| Compound | Space group | Case | Theory | Remark | Result | experiment |
|---|---|---|---|---|---|---|
| CrF3 | R-3c | - | r2SCAN+U | - | ΔE$_{hull}$ 0.0 meV/atom; density 3.90 g/cc | density = 3.8 g/cm³ (288 to 298 K) |
| Al$_{7}$BN$_{8}$ | Cm | Si in an interstitial position ($\mathrm{Si_{i}}$) | r2SCAN with HSE06 band edges | - | number of unpaired electrons in the +4 charge state 0.00; number of unpaired electrons in the +2 charge state 0.00; number of unpaired electrons in the +1 charge state 1; number of unpaired electrons in the 0 charge state 0.00; number of unpaired electrons in the -1 charge state 1 | - |
| CdGaSbS | R3m | H in an interstitial position ($\mathrm{H_{i}}$), Δμ at the growth limit of lowest defect ΔH$_{f}$ | r2SCAN+rVV10 with HSE06 band edges | - | defect formation energy with E$_{F}$ halfway between the VBM and CBM 1.90 eV | - |
| Ni5Pt2 | C2/m | (001) surface, ending in half a plane of Ni over Pt | DFT (r2SCAN) | - | displacement of surface nickel atoms away from the middle of the slab -0.29 Å | - |
| huntite-type lanthanum iron borate(01$\bar{1}$2) surface | - | a half layer of O termination above FeB, a half layer of O and O, from the bulk band edges | r2SCAN+U | - | valence band maximum below the vacuum level 6.56 eV | - |
| BaAl$_{2}$Te$_{4}$ | P4/nbm | H in an interstitial position ($\mathrm{H_{i}}$), Δμ at the growth limit of lowest defect ΔH$_{f}$ | r2SCAN+rVV10 with HSE06 band edges | - | defect formation energy at the valence band maximum (q = +1) 0.84 eV; defect formation energy at the valence band maximum (q = 0) 2.34 eV; defect formation energy at the valence band maximum (q = -1) 3.85 eV | - |
| Pt$_{2}$Al$_{3}$(10$\bar{1}$0) surface | P$\bar{3}$m1 | Al termination above PtAl and, on the other side, PtAl termination above PtAl | DFT (r2SCAN) | - | surface energy γ̄ (mean of top and bottom surfaces) 1.62 J/m²; azimuthally averaged mean surface stress (tensile > 0) 0.7 N/m | - |
| Nb2PtSe2S4 | C2/m | - | r2SCAN+rVV10 | - | area-normalized exfoliation energy 23.4 meV Å⁻²; E$_{exfoliation}$ 79 meV/atom; Fermi-level DOS of the isolated layer 0.14 per eV per atom; band overlap energy of an isolated layer 0.60 eV; Φ$_{monolayer}$ 5.63 eV | - |
| Mg2Si | Fm-3m | Cu on Mg's site | r2SCAN with HSE06 band edges | - | number of unpaired electrons in the 0 charge state 1; number of unpaired electrons in the -1 charge state 0.00 | - |
| Rb$_{4}$Th$_{2}$(P$_{2}$Se$_{6}$)$_{3}$ | P$\bar{1}$ | N-on-Se substitution ($\mathrm{N_{Se}}$), most favourable growth environment for this defect, position 2i, (x, y, z) = (0.11, 0.27, 0.83) | r2SCAN+rVV10 with HSE06 band edges | - | defect formation energy with E$_{F}$ halfway between the VBM and CBM 1.32 eV | - |
| Cs$_{3}$CoBr$_{5}$(110) surface | I4/mcm | a half layer of Cs$_{2}$Br$_{2}$ termination above Cs | r2SCAN+U+rVV10 | - | E − E$_{VBM}$ of occupied surface states 0.32 eV; direction-averaged surface stress (tensile positive) 0.0 N/m | - |
| inverse spinel zinc orthostannate | Imma | native Zn interstitial ($\mathrm{Zn_{i}}$) | r2SCAN with HSE06 band edges | further charges may be stable | trap level E$_{t}$ − E$_{v}$ (2+/+) 2.71 eV; trap depth E$_{c}$ − E$_{t}$ (2+/+) 0.11 eV; trap level E$_{t}$ − E$_{v}$ (+/0) 2.79 eV; trap depth E$_{c}$ − E$_{t}$ (+/0) 0.03 eV | - |
| rutile stannic oxide | - | vacancy-Ta pair ($\mathrm{Vac_{Sn}}$–$\mathrm{Ta_{Sn}}$) | DFT (r2SCAN) | Ta_Sn–v_Sn(+1) can rearrange into a lower defect; the host may rearrange around Ta_Sn–v_Sn(+1); Ta_Sn–v_Sn can rearrange into a lower defect; v_Sn(0) can rearrange into a lower defect; the host may rearrange around v_Sn(0); v_Sn can rearrange into a lower defect | E$_{b}$ ($\mathrm{Ta_{Sn}}^{•}$ + $\mathrm{Vac_{Sn}}^{×}$ -> ($\mathrm{Ta_{Sn}}$-$\mathrm{Vac_{Sn}}$)$^{•}$, positive means attraction) 1.31 eV | - |
| K$_{2}$LiAlP$_{2}$(101) surface | Ibam | KP termination above LiAl | DFT (r2SCAN) | - | γ$_{surf}$ 0.58 J/m² | - |
| MgRuO4 | P2/c | (001) surface, ending in half a plane of O over half a plane of O, O, MgRu, O, O, O and O, from the bulk band edges | DFT (r2SCAN) | - | CBM depth below vacuum 6.06 eV | - |
| monoclinic silver antimony sulfide | C2/c | Ag vacancy defect ($\mathrm{Vac_{Ag}}$), Wyckoff 4e, x = 0, y = 0.49, z = 0.25 | r2SCAN with HSE06 band edges | - | trap level E$_{t}$ − E$_{v}$ (+/-) 0.19 eV; trap depth E$_{c}$ − E$_{t}$ (+/-) 1.93 eV | - |
| Ti$_{3}$O(0001) surface | P312 | 3 Ti termination above 3 Ti and, on the other side, 2 O termination above 3 Ti | DFT (r2SCAN) | - | surface energy γ̄ (mean of top and bottom surfaces) 2.04 J/m²; azimuthally averaged mean surface stress (tensile > 0) 0.0 N/m | - |
| cadmium arsenate | P2$_{1}$/c | N-on-O substitution ($\mathrm{N_{O}}$), Wyckoff 4e, x = 0.08, y = 0.57, z = 0.67 | r2SCAN with HSE06 band edges | further charges may be stable | trap level E$_{t}$ − E$_{v}$ (3+/2+) 1.16 eV; trap depth E$_{c}$ − E$_{t}$ (3+/2+) 2.34 eV; trap level E$_{t}$ − E$_{v}$ (2+/0) 1.52 eV; trap depth E$_{c}$ − E$_{t}$ (2+/0) 1.98 eV; trap level E$_{t}$ − E$_{v}$ (0/-) 2.09 eV; trap depth E$_{c}$ − E$_{t}$ (0/-) 1.42 eV | - |
| sinoite (disilicon dinitride oxide) | - | C-B pair ($\mathrm{C_{N}}$–$\mathrm{B_{Si}}$) | DFT (r2SCAN) | B_Si–C_N(+2) has rearranged away from the named sites; the host may rearrange around B_Si–C_N(+2); B_Si–C_N can rearrange into a lower defect | trap level E$_{t}$ − E$_{v}$ (2+/0) 0.23 eV | - |
| Mg$_{2}$CdZn$_{2}$Te$_{5}$ | I$\bar{4}$m2 | N-on-Te substitution ($\mathrm{N_{Te}}$), Wyckoff position 2c at (0, 0.5, 0.25), growth conditions giving the defect its lowest formation energy | r2SCAN+rVV10 with HSE06 band edges | - | defect formation energy at the valence band maximum (q = 0) 2.16 eV; defect formation energy at the valence band maximum (q = -1) 2.28 eV | - |
| BaAl$_{2}$Sb$_{2}$O$_{7}$ | R32 | Sb-on-Al antisite defect ($\mathrm{Sb_{Al}}$) | hybrid DFT (HSE06) | further charges may be stable | trap level E$_{t}$ − E$_{v}$ (2+/+) 1.27 eV; trap depth E$_{c}$ − E$_{t}$ (2+/+) 3.17 eV; trap level E$_{t}$ − E$_{v}$ (+/0) 1.57 eV; trap depth E$_{c}$ − E$_{t}$ (+/0) 2.88 eV | - |
| Sb4Se3S3 | Pmc21 | Se on Sb's site, site 2b at 0.5 0.21 0.62, in the growth that favours it most | r2SCAN+rVV10 with HSE06 band edges | - | defect formation energy with E$_{F}$ halfway between the VBM and CBM 0.87 eV | - |
| MgSnN2 | Pna21 | Sn on N's site, site 4a at 0.09 0.13 0.38 | r2SCAN with HSE06 band edges | further charges may be stable | number of unpaired electrons in the +3 charge state 0.00; number of unpaired electrons in the 0 charge state 1 | - |
| platinum(IV) sulfide | R$\bar{3}$m | Pt vacancy defect ($\mathrm{Vac_{Pt}}$) | r2SCAN+rVV10 with HSE06 band edges | - | spectral width of the emission at T = 300 K (h⁺ capture, initial q = -1) 0.25 eV | - |
| Pd$_{8}$Al$_{21}$ | I4$_{1}$/a | neutral Pd vacancy defect ($\mathrm{Vac_{Pd}}$), 16f (0.1, 0.46, 0.67), under palladium-rich growth conditions | DFT (r2SCAN) | - | ΔE$_{f}$ without atomic relaxation 3.32 eV; net moment change 0.0 Bohr magnetons | - |
| Ca$_{5}$AuZn$_{2}$(110) surface | I4/mcm | Zn termination above 2 Ca | DFT (r2SCAN) | - | WF 3.18 eV | - |
| CaPt$_{3}$O$_{6}$ | Cmmm | F-on-O substitution ($\mathrm{F_{O}}$), 4j site at (0, 0.16, 0.5), most favorable growth conditions for the defect | r2SCAN with HSE06 band edges | further charges may be stable | defect formation energy at the valence band maximum (q = +1) 1.55 eV | - |
| BiSb3Se6 | P21/m | interstitial H, in the growth that favours it most | r2SCAN+rVV10 with HSE06 band edges | - | defect formation energy at the valence band maximum (q = +1) 0.85 eV; defect formation energy at the valence band maximum (q = -1) 1.97 eV | - |
| Pu(HF2)F3 | C2/c | - | r2SCAN+rVV10 | - | ΔE$_{hull}$ 145 meV/atom; cohesive energy E$_{c}$ 4.62 eV per atom; density 5.83 g/cc; E$_{form}$ (SOC) -3.147 eV per atom | - |
| orthorhombic CaVO$_{3}$(100) surface | - | 2 O termination above Ca | DFT (r2SCAN) | - | displacement of surface oxygen atoms away from the middle of the slab -0.09 Å | - |
| Ga2TeSe4 | I4/m | P on Se's site | r2SCAN+rVV10 with HSE06 band edges | - | trap level E$_{t}$ − E$_{v}$ (0/-) 0.40 eV; trap depth E$_{c}$ − E$_{t}$ (0/-) 1.80 eV | - |
| double perovskite barium indium niobate | - | F-on-O substitution ($\mathrm{F_{O}}$) | r2SCAN with HSE06 band edges | further charges may be stable | spectral width of the emission at T = 300 K (h⁺ capture, initial q = 0) 0.68 eV | - |